When the wolframite-type gallium orthotantalate (001) surface (9.9 Å thick) is calculated with HSE06, the computed direct band gap is 4.577 eV. We ran BEEF-vdW on neutral antisite Mg on the Pd sublattice (5-fold site) in strontium magnesium palladium germanide Sr2MgPd3Ge4 (P-4m2) (30 atoms per supercell) and found that its electronic density of states near the Fermi level (within about 0.4 eV) is 0.469 states/eV per atom.